Simulation summary

Within PBE0-D3(BJ)/SMD//B3LYP-D4, the aqueous oxidation of the Ge-Si bond of GeH-Si at a corner of a ten-atom cage cut from silicon and capped with H, as on a (111) face, with Si elsewhere (a cluster model of SiGe) by H2O2 (1 M etchant, +3 explicit H2O, multi-step oxidation) (remark: this method missed its lab check; the change with temperature is unreliable; ωB97M-V's barriers for Ge and SiGe are far above those from measured etch rates) is found to have a per-bond log10 TST rate (rate in s⁻¹) for 1 M etchant at T = 80 °C of -4.9. Within scalar-relativistic CCSD(T), the H–Hf pair (neutral atoms, isolated) (lowest electronic state found, classical scattering, repulsive part of the potential, vs. center-of-mass energy) (remark: not checked against measurements) is found to have a momentum-transfer cross section at 100 eV of 1.16 Å², a momentum-transfer cross section at 300 eV of 0.567 Å², a momentum-transfer cross section at 1000 eV of 0.221 Å² and a momentum-transfer cross section at 3000 eV of 0.0820 Å². Within r2SCAN+rVV10, a P4mm BaTiO₃(001) ferroelectric capacitor with RuO₂-terminated SrRuO₃(001) top and bottom electrodes in short circuit (21 cation planes thick, ending in BaO, cubic perovskite SrRuO3 strained to fit the film, abrupt single-domain model, planes counted from the interface that the polarization points away from) (remark: not checked against measurements) is found to have an average atoms-in-molecules (AIM) charge per cation in cation layer 13 of 1.56 e, an average atoms-in-molecules (AIM) charge per cation in cation layer 14 of 2.30 e, an average atoms-in-molecules (AIM) charge per cation in cation layer 15 of 1.56 e, an average atoms-in-molecules (AIM) charge per cation in cation layer 16 of 2.30 e, an average atoms-in-molecules (AIM) charge per cation in cation layer 17 of 1.56 e and an average atoms-in-molecules (AIM) charge per cation in cation layer 18 of 2.30 e. the gas-phase dissociative electron attachment e⁻ + GaMe(NMe3) → Ga(NMe3) + CH3⁻ was studied in PBE0-D3(BJ)//ωB97X-D3(BJ) (remark: not checked against measurements), where its thermochemical threshold at 0 K equals 2.61 eV. an unsaturated bond on a Si atom bonded to three O atoms, close to the interface of SiO₂ on Si₀.₇₅Ge₀.₂₅(001) strained to match Si (3.6 Å into the amorphous SiO2 from interface 2, total charge 0, reaction: Si• + HCl → Si-Cl + H) was studied in RPBE (remark: one path at one site in one model; the released atom ends up bonded, not free; an end point may not be fully relaxed; the path dips below its start; not checked against measurements), where its reaction energy, ΔE equals -1.11 eV. TlCu₂Te₂ in I4/mmm, tetragonal (at the r2SCAN equilibrium geometry) was studied in DFT-PBEsol, where its average carrier speed at the Fermi level equals 5.97 ×10⁵ m/s. A surface Co atom (bonded to 9 Co, and to F of the adsorbate; 0.2 Å above the adsorbate-free surface's top heavy atom; one of 6 alike) beside reacted MoF6 (split into F5Mo (on Co) and F (on Co)) on clean Co(0001) surface (surface concentration Γ = 1.19 nm⁻²) was studied in PBEsol ΔSCF on r2SCAN+rVV10 geometries (remark: its lab check passed, but had no case like this; its calibration, in a metal, may not carry over; other products may be lower; about the mean of a spin-split line), where its Co 2p3/2 core-level binding energy relative to EF (calibrated against one experimental peak) equals 778.12 eV. Within DFT-r2SCAN, RuAl (ruthenium monoaluminide) in Pm3̄m, cubic (under [110] uniaxial tensile stress) (remark: not checked against measurements; run without spin, though a magnetic state lies lower at the highest stress; in r2SCAN an instability sets in before the peak) is found to have a nominal tensile strain at the stress maximum of 27.5 %. gaseous SeMe(iPr) (name: isopropyl(methyl)selenium) was studied in ωB97X-D3(BJ), where its zero-point energy equals 3.603 eV. Within r2SCAN+rVV10, the band of the O-H stretch of hydrogen-bonded OH bonded to two Al (the higher in wavenumber of 2 such; 2 modes per cell) at the reacting site after the step O-H* + O-MoF5* → (O)2MoF4* + HF (earlier: MoF6 binds at O-H and loses F as HF) on hydroxylated α-Al2O3(0001), with 15.3 bridging OH per nm² (1.4 nm² cell) (remark: the product may have lower forms) is found to have a mean internuclear distance r of the bonds taking part in the stretch of 0.968 angstrom, a Cartesian IFC between the bonded atoms in the bond direction of 45.8 eV/Å² and a hydrogen-bond length from H to F or O of 1.98 Å. polar orthorhombic (Pca21) Hf0.5Zr0.5O2 with Mg on 6.25% of the cation sites and compensating vacancies on 3.12% of the O sites ((001) film at +2% biaxial strain, one quasi-random Hf15Zr15Mg2O62 cell, single domain, axis 1 the long one and 3 along the polarization as counted from fluorite) was studied in DFT-PBEsol (remark: not checked against measurements), where its piezoelectric modulus d33,f of a laterally clamped film along the surface normal equals -4.02 pm/V. Within PBEsol on r2SCAN+rVV10 geometries, a freestanding (101)-oriented Hf₀.₅Zr₀.₅O₂ thin film 8 cation layers thick, cut from the ferroelectric orthorhombic Pca2_1 phase (1 H₂O adsorbed for every 37 Å² of each face, alternately stacked Hf and Zr planes, polar direction parallel to c) (remark: not checked against measurements) is found to have an energy of the parent bulk crystal relative to the bulk monoclinic (P21/c) phase of 55.2 meV per cation. the bimolecular gas-phase addition step HI + WOCl₄ → W(OH)Cl₄I was studied in ωB97X-D3(BJ), where its 298 K reaction entropy at 1 bar equals -134.9 J/(mol K) and its ΔZPE of reaction equals 13.3 kJ/mol. Within ωB97M(2)//PBE0-D3(BJ), the gas-phase reaction Hf(OMe)3(SH) → Hf(OMe)3 + SH (remark: not checked against measurements) is found to have a bond dissociation enthalpy at 298 K of 399.0 kJ/mol. Mg on Ga's site next to a vacancy of N in wurtzite GaN in P63mc (charge +1, spin 1/2, about Cs symmetry, nucleus: Ga with 4 N at 1.93 to 2.00 Å, 6.25 Å from the atom with the most spin) was studied in DFT-HSE06 (remark: this charge is never the stable one; rough, as it's sensitive to the k-mesh; the isotropic part lacks core polarization), where its Fermi contact term for ⁶⁹Ga equals 24.2 MHz and its dipolar hyperfine coupling T(⁶⁹Ga) (A∥ = A_iso + 2T) equals 1.36 MHz. Within harmonic transition-state theory on RPBE//rev-vdW-DF2, the reaction BF2* → BF* + F* on Mo(321) is found to have a log10 kf(200 °C) in s⁻¹ of 11.0, a log10 kf(300 °C) in s⁻¹ of 11.3, a log10 kf(400 °C) in s⁻¹ of 11.5 and a 300 °C reverse rate constant per site at unit coverages, log10(k/s⁻¹) of 0.2. Within r2SCAN on r2SCAN+rVV10 geometries, one CO molecule in SiO₂ in the amorphous state (remark: not checked against measurements; a learned potential made the glass) is found to have a dissolution energy at the most favourable site (referenced to the free gas, negative for binding, 5-cell median) of -0.10 eV. one W atom on free-standing monolayer 1H-MoS2 with two S vacancies, one in each face and as close as they can be, at 2% biaxial tension (where it lands, in a periodic sheet of 79 atoms) was studied in r2SCAN+rVV10, where its highest occupied eigenvalue aligned to the electrostatic vacuum potential on the atom's side equals -5.47 eV and its LUMO energy relative to the vacuum level on the atom's side equals -4.80 eV. H at the Σ13 (31-40)[0001] symmetric tilt grain boundary in hcp Ru (most stable site, one solute atom per 0.83 nm²) was studied in DFT-r2SCAN, where its shortest H-Ru distance from the solute equals 1.89 angstrom, its H solute charge from Bader analysis equals -0.23 e and its hydrogen solute atomic volume from Voronoi analysis equals 8.4 Å^3. gaseous Si(NMe2)3(NSi2H6) (NSi2H6: disilylamido) was studied in PBE0-D3(BJ), where its closest Si-N separation between the central atom and its ligands equals 1.716 angstrom, its maximum centre–ligand Si–N bond distance equals 1.737 angstrom, its intrinsic atomic orbital (IAO) charge of the central Si atom equals 1.49 e and its QTAIM charge on the central Si equals 3.16 e. Within transition-state theory on r2SCAN+rVV10 (no better than guessing on published processes), the initial uptake of MoO2Cl2 with no inhibitor on clean NiAl(110) vs. a-HfO₂ with 6.7 OH/nm² (at 10 Pa precursor) (remark: this method missed its lab check on sticking probabilities; first steps on ideal surfaces, not a film's selectivity; one patch of a glass that a learned potential made; the limits are for a further step that takes 1 s or no time; this approach missed its lab check on selectivity; uptake on NiAl(110) may be too high) is found to have a lower-bound log₁₀ uptake-rate ratio, NiAl(110)/HfO₂, at 550 °C of -1.5 and an upper end of the estimated range of log10 of the NiAl(110)-to-HfO₂ uptake rate ratio at 550 °C of 0.0. Within LAK on r2SCAN geometries, a Zn atom (neighbours O at 1.88, 1.90 and 1.92 Å; nearest metal Zn at 3.00 Å; 2.13 Å from the defect) at an O vacancy (charge +1; the missing O was bonded to 1 In, 1 Ga and 1 Zn; nearest metals Ga at 1.8 Å, Zn at 2.1 Å, In at 2.4 Å, Zn at 3.3 Å and Zn at 3.8 Å) in amorphous In-Ga-Zn oxide (In:Ga:Zn = 5:1:6) (remark: not checked against measurements; a learned potential made the glass; it may ionize in a larger cell; the isotropic part lacks core polarization; this form is never the stable one in HSE06) is found to have a ⁶⁷Zn isotropic hf coupling of 8.8 MHz, a smallest-magnitude principal value of the ⁶⁷Zn hyperfine tensor of 4.8 MHz, an intermediate-magnitude principal value of the ⁶⁷Zn hyperfine tensor of 5.8 MHz and a largest-magnitude principal value of the ⁶⁷Zn hyperfine tensor of 15.8 MHz. Within DFT-HSE06, Zn(Si)–Cᵢ in c-elemental silicon (charge -1, spin 1/2, about C2v symmetry, nucleus: Si with 4 Si at 2.34 to 2.36 Å, 5.2 Å from the atom with the most spin, mean of 4 alike) (remark: a lower, rearranged state exists; the isotropic part lacks core polarization) is found to have a weakest principal silicon-29 hyperfine coupling of -14.4 MHz, a ²⁹Si hyperfine parameter A2 (principal values ordered by magnitude) of -14.7 MHz and a largest-magnitude principal component of A(²⁹Si) of -18.7 MHz. Within unimolecular rate theory on PBE0-D3(BJ), gaseous Al(N(CH3)2)(C2H5)2 (p = 10 Pa, p(N₂) = 100 Pa) (remark: the same calculation in ωB97M-V missed its lab check on main-group rates) is found to have a log10(total rate constant/s⁻¹) for single-step unimolecular thermal decomposition at 100 °C of -8.7, a log10(total rate constant/s⁻¹) for single-step unimolecular thermal decomposition at 200 °C of -4.1, a log10(total rate constant/s⁻¹) for single-step unimolecular thermal decomposition at 300 °C of -1.1, a log10(total rate constant/s⁻¹) for single-step unimolecular thermal decomposition at 400 °C of 1.1 and a temperature for a total one-step unimolecular decomposition rate of 0.01 s⁻¹ of 265 °C.